Computed values

lanthanum palladium carbide La₆Pd₂C in P2₁/c by r2SCAN -> formation energy -0.4 eV per atom
barium silver arsenide Ba₃Ag₄As₄ in Immm by r2SCAN+rVV10 -> mean interband ε2 from 800 to 2500 nm 6.2
BaLa2PtO5 in P4/mbm by HSE06 -> calculated band gap 3.7 eV
Ca₈Mg₂Ir intermetallic in C2/m by r2SCAN -> states at the Fermi level 0.89 per eV per atom
SrMg9Cu3 in C2/m by r2SCAN -> formation energy 0.0 eV per atom
C₉H₂₀Cl₄N₄O₂Si in P2₁ by r2SCAN+rVV10 shifted to the HSE06 gap -> refractive index at 589 nm (at 27° from a) 1.62, refractive index at 589 nm (along b) 1.65, refractive index at 589 nm (at 17° from c) 1.69
BiCuSnSe3 in P21/m by r2SCAN+rVV10 -> volume 25 Å³ per atom
SbP₃O₉ in Cc by r2SCAN -> distance to the next valence band 0.00 eV
indium zirconium fluoride In₂ZrF₆ in P3̄m1 by r2SCAN+rVV10 shifted to the HSE06 gap -> calculated onset above band gap 1.09 eV, onset of direct absorption at 10 per μm 2.69 eV, direct absorption at 589 nm 0.00 per μm, efficiency of an ideal solar cell 0.5 μm thick by direct absorption 5.7 %
potassium bismuth oxide KBiO₂ in C2/c by r2SCAN -> elastic constant (C46) 1.8 GPa
Hf₈Co₃Cu intermetallic in C222 by r2SCAN -> plasma frequency 1.95 eV, rms Fermi velocity 1.80 ×10⁵ m/s, resistivity times mean free path 26.1 ×10⁻¹⁶ Ω m², lowest plasma frequency 1.83 eV, highest plasma frequency 2.06 eV, resistivity times mean free path along best axis 23.2 ×10⁻¹⁶ Ω m²
BaV2F7 in P21/c by r2SCAN+U -> volume 14 Å³ per atom
calcium tantalum nitride CaTa₄N₆ in Cmcm by r2SCAN -> reflectance (450 nm) 33 %, reflectance (550 nm) 48 %, reflectance (633 nm) 57 %, reflectance (650 nm) 57 %
scandium zirconium boride Sc₃ZrB₈ in P6/mmm by r2SCAN -> states at the Fermi level per eV per atom of its element (Sc 3d) 0.53, states at the Fermi level per eV per atom of its element (Zr 4d) 0.31, states at the Fermi level per eV per atom of its element (B 2p) 0.10
yttrium indium sulfide Y₃InS₆ in Pnnm by r2SCAN -> electron density of states mass 0.71 m_e, effective density of conduction states at 300 K 1.5e+19 per cm³, distance to the next conduction band 0.00 eV, hole mass 1.4 m_e, hole density of states mass 1.5 m_e, effective density of valence states at 300 K 4.7e+19 per cm³
BaSrAg5Al5 in Amm2 by r2SCAN -> elastic constant (C44) 27.7 GPa, elastic constant (C55) 46.8 GPa, elastic constant (C66) 33.8 GPa